MgS₂SeSn₂ [Immm, No. 71], in the MgPb₂S₂Se lattice by SevenNet-l3i5 (machine-learned potential) => lowest optical phonon at the zone centre (negative if imaginary) -112.0 cm⁻¹
InMgZr₂ [P4/mmm, No. 123] by DFT-HSE06 => lowest optical phonon at the zone centre (negative if imaginary) 110.5 cm⁻¹
LaS₄Sc₃ [Pm-3m, No. 221], under biaxial strain of -0.75% in the (001) plane by MACE-MPA-0 (machine-learned potential) => lowest optical phonon at the zone centre (negative if imaginary) 64.37 cm⁻¹
Rb3SeO4H [P-43m], on the lattice of Cs3SeO4H by DFT (LDA) => lowest optical phonon at the zone centre (negative if imaginary) 50.64 cm⁻¹, mean electronic relative permittivity 2.581, long-wavelength refractive index (mean over directions) 1.607, birefringence (extraordinary less ordinary index) 0.000
ordered In₀.₂Al₀.₈P [R3m, No. 160], under biaxial strain of -0.5% in the (0001) plane by DFT-PBEsol => lowest optical phonon at the zone centre (negative if imaginary) 48.87 cm⁻¹, mean lattice thermal conductivity at 300 K 29.64 W/(m K), lattice thermal conductivity across the c axis at 300 K 38.25 W/(m K), mean lattice thermal conductivity at 300 K with a single isotope of each element 29.68 W/(m K)
As₂BeCs₄ [R-3m, No. 166] by DFT-r2SCAN => lowest optical phonon at the zone centre (negative if imaginary) 31.84 cm⁻¹, mean lattice thermal conductivity at 300 K 0.524 W/(m K), lattice thermal conductivity across the c axis at 300 K 0.536 W/(m K), lattice thermal conductivity along the c axis at 300 K 0.499 W/(m K), mean lattice thermal conductivity at 300 K with a single isotope of each element 0.524 W/(m K)
O₂Te [Pmc2₁, No. 26] by r2SCAN+D3(BJ) => lowest optical phonon at the zone centre (negative if imaginary) -44.08 cm⁻¹
Na₂Nb₅O₁₆Ta [P1, No. 1] by DFT-r2SCAN => lowest optical phonon at the zone centre (negative if imaginary) 69.98 cm⁻¹, mean electronic relative permittivity 4.926, long-wavelength refractive index (mean over directions) 2.220
AlNi₆Zr [P4/mmm, No. 123], (110) biaxial strain, ε∥ = +3%, ε⊥ = 0 by MACE-MPA-0 (machine-learned potential) => lowest optical phonon at the zone centre (negative if imaginary) 115.1 cm⁻¹
Ge₃RhSr [I4mm, No. 107] by DFT-HSE06 => lowest optical phonon at the zone centre (negative if imaginary) 103.7 cm⁻¹
LaLuO₃ [R-3, No. 148] by DFT-PBEsol => lowest optical phonon at the zone centre (negative if imaginary) 110.3 cm⁻¹, mean lattice thermal conductivity at 300 K 5.884 W/(m K), lattice thermal conductivity across the c axis at 300 K 6.240 W/(m K), lattice thermal conductivity along the c axis at 300 K 5.173 W/(m K), mean lattice thermal conductivity at 300 K with a single isotope of each element 5.885 W/(m K)
Sc₃Sn [P6₃/mmc, No. 194], in the Ti₃Sn lattice by DFT-r2SCAN => lowest optical phonon at the zone centre (negative if imaginary) 70.22 cm⁻¹
CHf₂N₃Ti₂ [Imm2, No. 44] by DFT-PBEsol => lowest optical phonon at the zone centre (negative if imaginary) 154.7 cm⁻¹, electron-phonon coupling constant λ 0.534, electrons' mean free path at 300 K 5.285 nm
wolframite InTaO4 [P2/c] by DFT-r2SCAN => lowest optical phonon at the zone centre (negative if imaginary) 108.3 cm⁻¹
In2Si2O7 [C2/m], +2% uniaxial strain along [001], other dimensions held by SOGGA => lowest optical phonon at the zone centre (negative if imaginary) 105.6 cm⁻¹
Cu₄PdSb [F-43m, No. 216], shear strain of +1.12% between the [001] and [110] directions by DFT-HSE06 => lowest optical phonon at the zone centre (negative if imaginary) 31.62 cm⁻¹